DFT results

Stillinger-Weber (force field) run on Cd3Zn2Se4Te (space group Cm) finished: lowest optical phonon frequency at Γ (imaginary shown as negative) = 71.65 1/cm